## NiMgNa2As2 (P4/nmm, #129)
r²SCAN results
magnetic moment per atom: 0.00 μB/atom

## BiSrBa2N (Amm2, #38)
r2SCAN+rVV10 results
computed band-gap energy: 0.00 eV

## Tl2K (Fd-3m, #227), compare: structure
GGA-PBEsol results
V0 (PBEsol): 33.27 A^3/atom
PBEsol formation energy: -0.083 eV atom⁻¹

## BaMg2Cd2 (P4/nmm)
r²SCAN results
magnetic moment per atom: 0.00 μB/atom

## AlPdMgLi (R-3m, #166)
r²SCAN results
formation enthalpy: -0.57 eV atom⁻¹

## Zr2BaS3 (P-3m1, #164)
r2SCAN+rVV10 results
solar absorptivity of a planar surface: 40 %
quasi-static Q_LSPR (−ε1/ε2) at 633 nm: 0.68
reflectivity at 633 nm: 65 %
visible light transmittance of a film 10 nm thick: 45 %
reflectivity difference ΔR between polarisations at λ = 633 nm: 4 points
second-highest principal plasma energy divided by the highest: 1

## Sc2LiSbO6 (R3, #146)
r²SCAN results
magnetic moment per atom: 0.00 μB/atom

## half-Heusler BiPdZr
r2SCAN+rVV10 results
cell volume per atom: 22.7 A^3/atom

## Mg3Sb2 (P-3m1)
r2SCAN+rVV10 results
conduction-band effective mass: 0.26 m0

## LiZn2AlTe4 (I-4)
r²SCAN results
formation enthalpy: -0.70 eV atom⁻¹

## IrLaNaH6 (F-43m, #216)
r²SCAN results
computed band-gap energy: 0.00 eV

## InGeSbO6 (P42nm, #102), temperature: 300, bands: hse06, carriers: holes, doping: 19
AMSET (r2SCAN's bands fitted to HSE06's, with spin-orbit coupling) results
AMSET-calculated hole mobility μh at 300 K: 17 cm²/(V s)
AMSET hole mobility along the second-best axis at 300 K: 19 cm²/(V s)
POP share of the total hole scattering rate at 300 K (pure crystal): 99 %
polar optical phonon scattering rate of holes in the pure crystal at 300 K: 61.2 per ps
μh (p = 10¹⁹ cm⁻³, 300 K, AMSET): 15 cm²/(V s)
AMSET electrical conductivity at 300 K for a hole concentration of 10¹⁹ cm⁻³: 23 S/cm

## TaTiLaO6 (Pna21, #33)
r²SCAN results
formation enthalpy: -3.48 eV atom⁻¹

## GeH3Cl (Cmc21, #36)
rev-vdW-DF2 results
crystallographic density Dx: 2.28 g/cm3
formation energy with respect to competing phases: 84 meV per atom

## SnCu2S4 (P-3m1, #164)
r²SCAN results
computed band-gap energy: 0.00 eV

## Be2ZnI4Br2 (Ibam, #72)
r2SCAN+rVV10 results
cell volume per atom: 33.5 A^3/atom

## PtHf2Se4S2 (P3m1)
r2SCAN+D4 results
lowest directional κL at 300 K (r2SCAN, phonon BTE): 0.68 W m⁻¹ K⁻¹
proportion of κL due to wave-like phonon tunnelling at 300 K (Boltzmann equation, r2SCAN): 0.0 %
r2SCAN+vdW average phonon linewidth-to-frequency ratio at 300 K: 2.1 %
lattice thermal conductivity anisotropy κ_max/κ_min at 300 K (dispersion-corrected r2SCAN): 39.3
cutoff MFP giving half of the total lattice thermal conductivity at 300 K by the BTE with the r2SCAN meta-GGA: 96.5 nm
isotope-pure κph at T = 300 K, averaged over directions (BTE, r2SCAN): 18.67 W m⁻¹ K⁻¹

## SbSI (C2/m)
derived from G₀W₀@r2SCAN (with r2SCAN's spin-orbit coupling added) results
computed abs(Eg(G0W0+SOC) − 2.3 eV): 0.31 eV

## AuLi2Na2 (P4/nmm, #129)
r2SCAN, from the optical spectrum results
intraband plasma frequency: 5.65 eV

## clinopyroxene-type VLiO3
r²SCAN results
cell volume per atom: 11.6 A^3/atom

## Ag2BaS2 (P-3m1, #164)
a calculation of masses (PBEsol's bands fitted to HSE06's, with spin-orbit coupling) results
average effective mass of holes with the HSE06 hybrid functional: 0.77 m0
hole Fermi surface complexity factor (HSE06): 1.6
valence-band DOS effective mass md* from HSE06: 1.05 m0
smallest principal hole effective mass (HSE06): 0.68 m0
HSE06 hole effective mass along the heaviest direction: 1.03 m0
HSE06 minimum direct VB1–VB2 splitting near the VBM: 0.00 eV

## Ga4In2O9 (C2/m, #12)
an optimally tuned hybrid with spin-orbit coupling results
computed band-gap energy: 4.47 eV

## AuCN (P6mm, #183)
G₀W₀@r2SCAN results
minimum direct G0W0 band gap (r2SCAN starting point): 2.94 eV
G₀W₀/r²SCAN gap difference Eg(direct) − Eg(fundamental): 0.42 eV

## RuYGeSb (Immm, #71)
r²SCAN results
cell volume per atom: 20.9 A^3/atom

## BiK (P4/mmm, #123)
r2SCAN+rVV10 results
cell volume per atom: 33.1 A^3/atom

## ReBa3N4I (P21/m, #11), temperature: 300
r2SCAN+rVV10 results
r2SCAN Boltzmann-transport lattice thermal conductivity κl along the best-conducting direction at 300 K: 1.45 W m⁻¹ K⁻¹
lowest directional κL at 300 K (r2SCAN, phonon BTE): 0.90 W m⁻¹ K⁻¹
anisotropy factor κ_lat(max)/κ_lat(min) at T = 300 K from the BTE with the r2SCAN meta-GGA: 1.61
isotope-pure κph at T = 300 K, averaged over directions (BTE, r2SCAN): 1.21 W m⁻¹ K⁻¹
r2SCAN+vdW average phonon linewidth-to-frequency ratio at 300 K: 2.8 %
proportion of κ_lat due to interband phonon tunnelling at 300 K (r2SCAN with vdW interactions): 14 %

## NbTi4C4N (R-3m, #166)
r²SCAN results
magnetic moment per atom: 0.00 μB/atom

## Sr2H2IBr (P4mm, #99)
r2SCAN+rVV10 results
remark: without LO-TO splitting
top zone-centre optical mode: 926 1/cm

## YLaO2Se (I4mm, #107)
r²SCAN results
cell volume per atom: 19.2 A^3/atom

## VNb3Lu4O16 (P2, #3)
r2SCAN+rVV10 results
magnetic moment per atom: 0.00 μB/atom

## InRhRb2H6 (Fm-3m, #225)
a calculation of effective masses (r2SCAN on HSE06's structure, without spin-orbit coupling) results
smallest principal effective mass of holes: 0.18 m0
hole effective mass in the heaviest direction: 0.18 m0
separation ΔE between the top valence band and the next lower band at the hole band edge: 1.16 eV
minimum energy separation to the next conduction band for states near the CBM: 0.00 eV
minimum VB1–VB2 splitting over states near the VBM: 1.06 eV
splitting between the spin-up and spin-down conduction band minima: 0.00 eV

## Pb2CaTeO6 (R-3, #148)
G₀W₀@r2SCAN (with r2SCAN's spin-orbit coupling added) results
computed lowest direct energy gap at the G0W0 level including spin–orbit interaction: 4.54 eV
computed minimum direct gap minus fundamental gap from G0W0 with spin-orbit coupling: 0.00 eV